First-principles data

bare amorphous HfO$_2$ surface, reaction [C6H5N]H* + HfCl4 → [C6H5N]HfCl3* + HCl at a full inhibitor layer of aniline (bound by aniline → C6H6N* + H*; 1.7 per nm²), less one molecule per cell,, surface cell area 1.19 nm², p = 10 Pa / transition-state theory on ωB97M-V//r2SCAN+rVV10 (remark: not checked against measurements; from a constrained structure, not a true saddle; one patch of a glass that a learned potential made; the reference layer relaxed to a lower form; the true top may be higher; with estimated vibrations) / lg(r$_{net}$ / s⁻¹) per site, competing pathways excluded, T = 150 °C -11.7 / lg(r$_{net}$ / s⁻¹) per site, competing pathways excluded, T = 250 °C -6.9 / lg(r$_{net}$ / s⁻¹) per site, competing pathways excluded, T = 350 °C -3.7
bare TiC(100) surface, reaction RuCp2 → C10H9Ru* + H* (by C-H scission; RuCp2 = bis(cyclopentadienyl)ruthenium), 1.21 nm² surface unit cell / r2SCAN+rVV10 / Bader atomic charge of the H atom taking part in the reaction, at the transition state 0.21 e
bare Cu(111) slab, reaction AlHMe2 → AlMe2* + H* (AlHMe2 = hydridodimethylaluminium) at a full inhibitor layer of aniline (bound by aniline → C6H6N* + ½ H2; 5.4 per nm²), less one molecule per cell,, surface cell area 1.48 nm², p = 10 Pa / transition-state theory on r2SCAN+rVV10 (remark: not checked against measurements; assumes that the H is carried off; with estimated vibrations) / lg(r$_{net}$ / s⁻¹) per site, competing pathways excluded, T = 150 °C 4.5 / lg(r$_{net}$ / s⁻¹) per site, competing pathways excluded, T = 250 °C 4.5 / lg(r$_{net}$ / s⁻¹) per site, competing pathways excluded, T = 350 °C 4.4
bare W(110), reaction Hf(NMe2)4 → C8H23HfN4* + H* (by C-H scission; Hf(NMe2)4 = tetrakis(dimethylamido)hafnium) at a full inhibitor layer of (dimethylamino)dimethyl(3,3,3-trifluoropropyl)silane (bound by SiMe2(C2H4CF3)(NMe2) → SiC6H13NF3* + CH3*; 1.3 per nm²), less one molecule per cell,, 1.48 nm² cell / r2SCAN+rVV10 (remark: not checked against measurements) / E$_{TS}$ relative to the separated reactants -2.55 eV / activation barrier from the adsorbed state 0.39 eV / E$_{TS}$(inhibited) − E$_{TS}$(uninhibited), each at its best site 1.07 eV / reaction energy from the separated reactants to the adsorbed products -3.84 eV
amorphous SiO$_2$ with 4.1 OH/nm², tricarbonyl(trimethylenemethane)ruthenium adsorbed on a full inhibitor layer of octylphosphonic acid (bound by OctPO3H2 + OH* → PC8H18O3* + H2O; 4.1 per nm²), 1.45 nm² surface unit cell / transition-state theory on HSE06-D3(BJ)//r2SCAN+rVV10 (remark: not checked against measurements; one patch of a glass that a learned potential made; the slab has a lower form; with estimated vibrations) / log10 k$_{des}$ (k$_{des}$ in s⁻¹) for desorption of the intact molecule at 150 °C 12.3
bare Pt(111) slab, reaction Ru(acac)2(CO)2 → Ru(acac)2(CO)* + CO* (Ru(acac)2(CO)2 = bis(acetylacetonato)dicarbonylruthenium), 1.67 nm² surface unit cell / optB88-vdW//r2SCAN+rVV10 (remark: not checked against measurements; its electronic state is in doubt) / reaction energy from the separated reactants to the adsorbed products -2.67 eV
OH-terminated disordered RuO$_2$ layer on Ru(0001) at 3.8 OH/nm², modelling native ruthenium oxide, reaction O-H* + Ru(EtCp)2 → O-Ru(EtCp)* + EtCpH (Ru(EtCp)2 = bis(ethylcyclopentadienyl)ruthenium) at a full inhibitor layer of acetylacetone (enol) (bound by Hacac + OH* → C5H7O2* + H2O; 2.5 per nm²), 1.57 nm² surface unit cell / r2SCAN+rVV10 (remark: one patch of a glass that a learned potential made) / transition-state H–C distance (reacting atoms) 1.31 Å / transition-state Ru–O distance (reacting atoms) 2.07 Å / transition-state O–H distance (reacting atoms) 1.26 Å / shortest of the 5 reacting Ru–C distances at the transition state 2.20 Å / longest reacting Ru–C distance at the TS (of 5) 3.06 Å
bare Ru(0001) slab, reaction HfCp2Me2 → C12H15Hf* + H* (by C-H scission; HfCp2Me2 = bis(cyclopentadienyl)dimethylhafnium) at a full inhibitor layer of 3-hexyne (bound by hexyne → C6H9* + ½ H2; 3.2 per nm²), less one molecule per cell,, surface cell area 1.57 nm², p = 10 Pa / transition-state theory on optB88-vdW//r2SCAN+rVV10 (remark: not checked against measurements; with estimated vibrations) / Arrhenius E$_a$ of the reaction from the adsorbed state at 250 °C 1.67 eV / log10[k(250 °C)/s⁻¹] for the adsorbed precursor state reacting -5.5 / lg(k$_{rev}$/s⁻¹), T = 250 °C 7.8 / log10 γ (γ = reaction probability per collision) at 250 °C -17.4
amorphous TiO2 with 4.1 OH per nm², carrying the product of O-H* + Ru(dmpd)2 → O-Ru(dmpd)* + Hdmpd, H2 adsorbed, 1.46 nm² cell / transition-state theory on r2SCAN+rVV10 (remark: not checked against measurements; one patch of a glass that a learned potential made; the precursor's own reaction is doubtful) / Arrhenius activation energy for molecular desorption (250 °C) 0.37 eV / log10 of the pre-exponential for desorption of the adsorbed molecule without reaction, in s⁻¹, at 250 °C 15.3 / log10 k$_{des}$ (k$_{des}$ in s⁻¹) for desorption of the intact molecule at 150 °C 10.9 / log10 k$_{des}$ (k$_{des}$ in s⁻¹) for desorption of the intact molecule at 250 °C 11.8 / log10 k$_{des}$ (k$_{des}$ in s⁻¹) for desorption of the intact molecule at 350 °C 12.3 / log10 k$_{des}$ (k$_{des}$ in s⁻¹) for desorption of the intact molecule at 450 °C 12.7
bare Mo(110), reaction Mo(CO)6 → Mo(CO)5* + CO* at a full inhibitor layer of bis(dimethylamino)dimethylsilane (bound by SiMe2(NMe2)2 → SiC6H17N2* + ½ H2; 2.0 per nm²), 1.54 nm² cell, gas at 10 Pa / transition-state theory on r2SCAN+rVV10 (remark: not checked against measurements; from a constrained structure, not a true saddle; the inhibitors move aside, over an unknown barrier; the top may be a constrained point on the way into the layer; with estimated vibrations) / Arrhenius E$_a$ of the reaction from the adsorbed state at 250 °C 0.66 eV / log₁₀ of the Arrhenius prefactor for the surface reaction starting from the adsorbed state, in s⁻¹, at 250 °C 9.4 / log10[k(250 °C)/s⁻¹] for the adsorbed precursor state reacting 3.0 / lg(k$_{rev}$/s⁻¹), T = 250 °C -22.3 / log10 γ (γ = reaction probability per collision) at 250 °C -9.5
amorphous Al2O3 with 7.2 OH per nm², carrying the product of Mo(MeCp)(CO)2(NO) → Mo(MeCp)(CO)(NO)* + CO, H2 adsorbed, 1.11 nm² cell / rev-vdW-DF2//r2SCAN+rVV10 (remark: not checked against measurements; one patch of a glass that a learned potential made; the slab has a lower form) / molecular E$_{ads}$, negative for exothermic adsorption -0.11 eV
bare TiN(100) surface, reaction MoCl5 → MoCl4* + Cl* at a full inhibitor layer of CF3C2H4SH (bound by CF3C2H4SH → C3H4SF3* + ½ H2; 5.6 per nm²), less one molecule per cell,, surface cell area 1.78 nm², p = 10 Pa / transition-state theory on rev-vdW-DF2//r2SCAN+rVV10 (remark: not checked against measurements; a product has no bond to the surface, and might desorb; its electronic state is in doubt; the product can fall back, so it assumes a further step that takes 1 s; with estimated vibrations) / lg(r$_{net}$ / s⁻¹) per site, competing pathways excluded, T = 250 °C -14.5 / lg(r$_{net}$ / s⁻¹) per site, competing pathways excluded, T = 400 °C -11.9 / lg(r$_{net}$ / s⁻¹) per site, competing pathways excluded, T = 550 °C -11.7
NH$_2$/H-terminated Si(100)-(2×1) (one of each per dimer, all NH$_2$ on the same side of the dimer row), reaction MoOCl4 → MoCl4* + O*, surface cell area 1.18 nm², p = 10 Pa / transition-state theory on HSE06-D3(BJ)//r2SCAN+rVV10 (remark: r2SCAN+rVV10 missed its lab check on sticking probabilities; with estimated vibrations) / lg(k$_{rev}$/s⁻¹), T = 250 °C -14.6 / log10 γ (γ = reaction probability per collision) at 250 °C 0.0
Si$_{0.5}$Ge$_{0.5}$(100)-(2×1) with the dangling bond of each dimer atom saturated by one H, reaction Ge-H* + MoOCl4 → Ge-Cl* + MoHOCl3, surface cell area 1.22 nm², p = 10 Pa / transition-state theory on optB88-vdW//r2SCAN+rVV10 (remark: r2SCAN+rVV10 missed its lab check on sticking probabilities; an electron probably moves on adsorption; one random arrangement of the alloy; with estimated vibrations) / log10[k(250 °C)/s⁻¹] for the adsorbed precursor state reacting 4.6
bare Cu(111) versus hydroxylated monoclinic ZrO2(-111), with 4.5 bridging OH per nm², initial uptake of (cyclopentadienyl)trimethoxohafnium with no inhibitor, precursor at 10 Pa / transition-state theory on optB88-vdW//r2SCAN+rVV10 (no better than guessing on published processes) (remark: r2SCAN+rVV10 missed its lab check on sticking probabilities; first steps on ideal surfaces, not a film's selectivity; the limits are for a further step that takes 1 s or no time; this approach missed its lab check on selectivity; uptake on ZrO2 may be too high) / lower bound on the uptake rate on Cu(111) relative to that on ZrO$_2$ at 150 °C, as log10 -5.4 / lower bound on the uptake rate on Cu(111) relative to that on ZrO$_2$ at 350 °C, as log10 -7.3
amorphous MoO$_3$ with 4.1 OH/nm² (model of the native oxide on Mo), reaction [C4H9S]* + Ru(tmm)(CO)3 → [C4H9S]Ru(tmm)(CO)2* + CO (Ru(tmm)(CO)3 = tricarbonyl(trimethylenemethane)ruthenium) at a full inhibitor layer of butanethiol (bound by BuSH + OH* → C4H9S* + H2O; 4.1 per nm²), 1.46 nm² surface unit cell / optB88-vdW//r2SCAN+rVV10 (remark: not checked against measurements; one patch of a glass that a learned potential made) / reaction energy from the separated reactants to the adsorbed products 0.65 eV / reaction energy from the separated reactants to the separated products 0.83 eV
amorphous Si$_3$N$_4$ surface with 4.3 NH$_2$ nm⁻² and 4.3 NH nm⁻², reaction N-H* + Ru(EtCp)2 → N-Ru(EtCp)* + EtCpH (Ru(EtCp)2 = bis(ethylcyclopentadienyl)ruthenium) at a full inhibitor layer of pinacolborane (bound by HBpin + H* → BC6H12O2* + H2; 1.7 per nm²), less one molecule per cell,, 1.16 nm² surface unit cell / ωB97M-V//r2SCAN+rVV10 (remark: not checked against measurements; its edge-sharing tetrahedra may be unusually reactive; one patch of a glass that a learned potential made; the slab has a lower form) / E$_{TS}$ relative to the separated reactants 1.61 eV / activation barrier from the adsorbed state 2.91 eV / E$_{TS}$(inhibited) − E$_{TS}$(uninhibited), each at its best site -0.38 eV / reaction energy from the separated reactants to the adsorbed products 1.13 eV / reaction energy from the separated reactants to the separated products 2.08 eV
bare Co(0001), reaction C4H7O* + H2O → butanal + OH* at a full inhibitor layer of butanal (bound by butanal → C4H7O* + ½ H2; 6.1 per nm²), 1.47 nm² cell / r2SCAN+rVV10 (remark: this method missed its lab check on layers' densities and losses; a higher saddle may lie on the way) / E$_{TS}$ relative to the separated reactants 1.26 eV / largest E$_a$ from a path minimum 1.01 eV
hydroxyl-covered hexagonal La$_2$O$_3$(0001) (OH coverage 10.0 nm⁻²), reaction Ru(tmm)(CO)3 → Ru(tmm)(CO)2* + CO (Ru(tmm)(CO)3 = tricarbonyl(trimethylenemethane)ruthenium) at a full inhibitor layer of aniline (bound by aniline + OH* → C6H6N* + H2O; 3.3 per nm²), less one molecule per cell,, 1.20 nm² surface unit cell / r2SCAN+rVV10 (remark: the slab has a lower form; the surface has many forms, and lower ones may exist) / Bader atomic charge of the O atom taking part in the reaction, at the transition state -1.29 e / Bader atomic charge of the Ru atom taking part in the reaction, at the transition state 0.82 e / Bader atomic charge of the C atom taking part in the reaction, at the transition state 1.17 e
bare C54-TiSi2(001), (benzene)(1,3-cyclohexadiene)ruthenium adsorbed, 1.57 nm² cell / rev-vdW-DF2//r2SCAN+rVV10 (remark: not checked against measurements; the adsorbed molecule has a nearly broken bond; the slab has a lower form) / molecular E$_{ads}$, negative for exothermic adsorption -2.97 eV
bare (010) surface plane of NiSi (Pnma indexing, shortest cell edge along b), reaction Ru(EtCp)2 → Ru(EtCp)* + EtCp* (Ru(EtCp)2 = bis(ethylcyclopentadienyl)ruthenium), surface cell area 1.13 nm², p = 10 Pa / transition-state theory on optB88-vdW//r2SCAN+rVV10 (remark: r2SCAN+rVV10 missed its lab check on sticking probabilities; a higher saddle may lie on the way; crowded by its periodic images; the adsorbed molecule has a nearly broken bond; the slab has a lower form) / Arrhenius E$_a$ of the reaction from the adsorbed state at 250 °C 0.38 eV / log10[k(250 °C)/s⁻¹] for the adsorbed precursor state reacting 9.7
Si$_{0.5}$Ge$_{0.5}$(100)-(2×1) with two H per dimer, one on each atom, compared with amorphous SiO$_2$ at 4.1 OH per nm², initial uptake of GeCl4 with no inhibitor, precursor partial pressure 10 Pa / transition-state theory on rev-vdW-DF2//r2SCAN+rVV10 (no better than guessing on published processes) (remark: this method missed its lab check on sticking probabilities; first steps on ideal surfaces, not a film's selectivity; one patch of a glass that a learned potential made; the limits are for a further step that takes 1 s or no time; the reference surface relaxed to a lower form; the slab has a lower form; this approach missed its lab check on selectivity; uptake on H-terminated SiGe may be too low; uptake on SiO2 may be too high) / lower limit of log10 of the uptake-rate selectivity for H-terminated SiGe over SiO$_2$ at 400 °C -4.1 / lower limit of log10 of the uptake-rate selectivity for H-terminated SiGe over SiO$_2$ at 500 °C -3.6 / lower limit of log10 of the uptake-rate selectivity for H-terminated SiGe over SiO$_2$ at 600 °C -3.1 / upper bound on log10 of the uptake rate ratio of H-terminated SiGe to SiO$_2$ at 400 °C -1.0 / upper bound on log10 of the uptake rate ratio of H-terminated SiGe to SiO$_2$ at 500 °C -0.7 / upper bound on log10 of the uptake rate ratio of H-terminated SiGe to SiO$_2$ at 600 °C -0.5
wurtzite-structure (B4) CoO(0001) with 5.7 bridging OH per nm², standing in for the native oxide of cobalt, H2 adsorbed on a full inhibitor layer of 3-hexyne (bound by hexyne + H* → C6H11*; 2.8 per nm²), 1.40 nm² surface unit cell / transition-state theory on HSE06-D3(BJ)//r2SCAN+rVV10 (remark: r2SCAN+rVV10 missed its lab check on layers' densities and losses) / log10 k$_{des}$ (k$_{des}$ in s⁻¹) for desorption of the intact molecule at 150 °C 11.4 / log10 k$_{des}$ (k$_{des}$ in s⁻¹) for desorption of the intact molecule at 250 °C 11.4 / log10 k$_{des}$ (k$_{des}$ in s⁻¹) for desorption of the intact molecule at 350 °C 11.3 / log10 k$_{des}$ (k$_{des}$ in s⁻¹) for desorption of the intact molecule at 450 °C 11.3
bare TaN(100), cubic phase, distorted, reaction Ru(dmbd)(CO)3 → Ru(dmbd)(CO)2* + CO* (Ru(dmbd)(CO)3 = tricarbonyl(2,3-dimethylbutadiene)ruthenium), 1.54 nm² surface unit cell / r2SCAN+rVV10 (remark: this method missed its lab check on barriers; a lower path may exist; a structure isn't fully relaxed; an unconfirmed saddle; the ideal slab's distortion is peculiar to this cell) / E$_{TS}$ relative to the separated reactants -2.49 eV